## (101) Ti5RhSb2 surface [I4/mcm], 11.5 Å thick layer
vdW-DF3-opt2 results
remark: doubtful: it includes the strain energy of another functional's geometry
surface energy γ: 1.75 J/m^2

## (100) In3PAs2 surface [Imm2], 6.4 Å thick layer
r²SCAN results
surface energy γ: 0.66 J/m^2

## (100) CsCuSe surface [Cmcm], 5.4 Å thick layer
LDA results
remark: doubtful: it includes the strain energy of another functional's geometry
surface energy γ: 0.27 J/m^2

## (110) Zr2AuAg surface [P4/mmm], 6.5 Å thick layer
HSEsol+SOC results
remark: doubtful: it includes the strain energy of another functional's geometry
surface energy γ: 1.53 J/m^2

## SrPtZn [P63/mmc], (11-20) surface, 8.7 Å film
PET-OMat-S (machine-learned potential) results
surface energy γ: 0.74 J/m^2

## (001) Sc6Ag5Sn surface [Immm], 21.7 Å thick layer
r²SCAN results
surface energy γ: 1.28 J/m^2

## (110) Sr3Zn3Ga surface [P-1], 8.4 Å thick layer
PET-MAD-S 1.6 (machine-learned potential) results
surface energy γ: 0.71 J/m^2

## (001) Ta2Mn surface [I4/mmm], 14.5 Å thick layer
r²SCAN results
surface energy γ: 3.35 J/m^2

## barium hexafluoroplumbate (BaPbF6) [R-3], (11-20)-oriented surface, 7.4 Å thick layer
r²SCAN results
surface energy γ: 0.25 J/m^2

## (100) LaBiTe surface [Pnma], 12.0 Å thick layer
MS1 results
remark: doubtful: it includes the strain energy of another functional's geometry
surface energy γ: 0.94 J/m^2

## (11-20) CoPd2Ni4 surface [R3m], 6.4 Å thick layer
PBEsol results
surface energy γ: 2.19 J/m^2

## (101) V8Pt surface [I4/mmm], 8.6 Å thick layer
PET-OMat-S (machine-learned potential) results
surface energy γ: 2.59 J/m^2

## barium metatantalate (BaTa2O6) [P-31m], (11-20)-oriented surface, 8.0 Å thick layer
PET-MAD-S 1.6+D3(BJ) (machine-learned potential) results
surface energy γ: 1.13 J/m^2

## TaCu2Al [P4mm], (110) surface, 8.0 Å film
SevenNet-l3i5 (machine-learned potential) results
surface energy γ: 1.75 J/m^2

## (100) Ag2CuSbSe4 surface [I-42m], 14.3 Å thick layer
HSE06 results
remark: doubtful: it includes the strain energy of another functional's geometry
surface energy γ: 0.50 J/m^2

## (001) TiNbSb surface [P4/nmm], 17.6 Å thick layer
optB86b-vdW results
remark: doubtful: it includes the strain energy of another functional's geometry
surface energy γ: 2.96 J/m^2